Simulation summary

InGa$_{3}$Se$_{2}$S$_{2}$ (P3m1, No. 156), at p = 3 GPa / PBE+D3 / computed E$_{g}$ (direct): 1.040 eV
GaSb$_{3}$Se$_{3}$Te$_{3}$ (Cm, No. 8) / PET-OMat-S (machine-learned potential) (remark: doubtful: it includes the strain energy of another functional's geometry) / heat of formation: -0.19 eV/atom
polar orthorhombic hafnium dioxide (Pca2$_{1}$, No. 29) / SevenNet-0 (machine-learned potential) / heat of formation: -3.57 eV/atom; vs experiment: HfO2 (phase not stated): formation enthalpy -1110 kJ/mol, or -3.85 eV/atom
Li$_{5}$TaS$_{5}$ (C2/m, No. 12) / LAK / heat of formation: -1.37 eV/atom
CsRbPtI$_{6}$ (F$\bar{4}$3m, No. 216) / DFT (PBEsol) (remark: doubtful) / orientationally averaged effective hole mass (harmonic average): 0.729 mₑ
La$_{2}$TiCo$_{16}$ (R3m, No. 160) / DFT (PBE) / unit-cell parameter a: 8.445 Å / c-axis lattice parameter: 12.25 Å
TiSF$_{2}$ (P4/mmm, No. 123), in the HfSF$_{2}$ lattice / HSE06 hybrid DFT / computed E$_{g}$ (direct): 0.672 eV
GaAlSb$_{2}$ (Cm, No. 8), +6.75% [100]/[010] shear strain / PET-MAD-S 1.6 (machine-learned potential) / energy difference ΔE with respect to the unstrained lattice: 9.106 meV atom⁻¹ / shear stress: 1.546 GPa
Ca$_{2}$Ni$_{2}$Ta$_{3}$O$_{10}$ (Fmm2, No. 42) / r2SCAN meta-GGA / computed k-mesh bandgap (can be wider than the actual bandgap, values under 0.1 eV given as 0): 0.00 eV
GeSi$_{5}$C$_{6}$ (P3m1, No. 156), at p = 6 GPa / GFN1-xTB (tight binding) / orientationally averaged effective hole mass (harmonic average): 1.060 mₑ
WRuN2 (Pmm2) / RPBE / density of states N(E) averaged over approximately E$_{F}$ ± 0.2 eV: 0.596 states/eV per atom / average v$_{F}$: 2.930 10⁵ m/s
PtSSe, sheet / r2SCAN meta-GGA (remark: doubtful) / E$_{vac}$ − E$_{CBM}$: 4.88 eV
Au$_{2}$BrCl (I4$_{1}$md, No. 109) / r2SCAN+D3(BJ)-ATM / low-frequency dielectric constant: 5.4
NbTaN$_{2}$ (P$\bar{6}$m2, No. 187), P$\bar{6}$m2-type order, 62% pairs of dissimilar atoms / DFT (PBEsol) / volume per atom: 10.6 A^3/atom
Nb$_{2}$TiVSi$_{4}$ (Pmm2, No. 25), +1.2% strain applied along the [100] axis / r2SCAN meta-GGA / density of states N(E) averaged over approximately E$_{F}$ ± 0.2 eV: 0.453 states/eV per atom
ZnSnO$_{2}$ (P4mm, No. 99) / GLLB-SC / computed bandgap energy: 2.85 eV